DFT results

TaAl3 (#139), D022 structure, in tension along [110], other stresses relaxed / DFT (r2SCAN) / transverse strain (along [001], at 1% tensile strain): -0.2 % / transverse strain (along [001], at 2.5% tensile strain): -0.5 % / transverse strain (along [001], at 5% tensile strain): -0.9 % / transverse strain (along [001], at 7.5% tensile strain): -1.4 % / transverse strain (along [001], at 10% tensile strain): -1.9 % / transverse strain (along [001], at 12.5% tensile strain): -2.4 %
Nb (Im-3m), in tension along [110], other stresses relaxed / DFT (r2SCAN) (remark: the structure may change to another form before the highest stress; past the first instability in r2SCAN) / transverse strain (along [001], at 15% tensile strain): -2.5 % / transverse strain (along [001], at 17.5% tensile strain): -3.0 % / transverse strain (along [001], at 20% tensile strain): -3.7 % / transverse strain (along [001], at 22.5% tensile strain): -4.3 % / transverse strain (along [001], at 25% tensile strain): -5.0 % / transverse strain (along [001], at 27.5% tensile strain): -5.5 %
Ir (#225), under a constant hydrostatic pressure of 8 GPa, in tension along [100], other stresses relaxed, stress and strain counted from the hydrostatic state / DFT (r2SCAN) (remark: past the first instability in r2SCAN) / transverse strain (along [010], at 12.5% tensile strain): -2.9 % / transverse strain (along [010], at 15% tensile strain): -3.4 % / transverse strain (along [010], at 17.5% tensile strain): -3.9 % / transverse strain (along [010], at 20% tensile strain): -4.4 % / transverse strain (along [010], at 22.5% tensile strain): -4.9 % / transverse strain (along [010], at 25% tensile strain): -5.3 %
TiN (#225), in tension along [221], other stresses relaxed / DFT (r2SCAN) (remark: past the first instability in r2SCAN) / transverse strain (perpendicular to the load and to [1-10], at 15% tensile strain): -2.8 % / transverse strain (perpendicular to the load and to [1-10], at 17.5% tensile strain): -3.2 % / transverse strain (perpendicular to the load and to [1-10], at 20% tensile strain): -3.7 % / transverse strain (perpendicular to the load and to [1-10], at 22.5% tensile strain): -4.2 % / transverse strain (perpendicular to the load and to [1-10], at 25% tensile strain): -4.7 % / transverse strain (perpendicular to the load and to [1-10], at 27.5% tensile strain): -5.1 %
GaN (#186), wurtzite structure, in compression along [2-1-10], other stresses relaxed / DFT (r2SCAN) / transverse strain (along [0001], at 0.8% compressive strain): 0.1 % / transverse strain (along [0001], at 2% compressive strain): 0.3 % / transverse strain (along [0001], at 4% compressive strain): 0.6 % / transverse strain (along [0001], at 6% compressive strain): 0.9 % / transverse strain (along [0001], at 8% compressive strain): 1.2 % / transverse strain (along [0001], at 10% compressive strain): 1.4 %
Cu (Fm-3m), under a constant hydrostatic tension of 2 GPa, in tension along [100], other stresses relaxed, stress and strain counted from the hydrostatic state / DFT (r2SCAN) (remark: past the first instability in r2SCAN) / transverse strain (perpendicular to the load and to [010], at 37.5% tensile strain): -6.2 % / transverse strain (perpendicular to the load and to [010], at 40% tensile strain): -6.4 % / transverse strain (perpendicular to the load and to [010], at 42.5% tensile strain): -6.5 %
TaN (#187), WC-type structure, in tension along [0001], other stresses relaxed / DFT (r2SCAN) / transverse strain (perpendicular to the load and to [2-1-10], at 15% tensile strain): -1.6 %
TiSi2 (Fddd), C54 structure, axes b < a < c, in tension along [110], other stresses relaxed / DFT (r2SCAN) / transverse strain (along [001], at 17.5% tensile strain): -1.3 %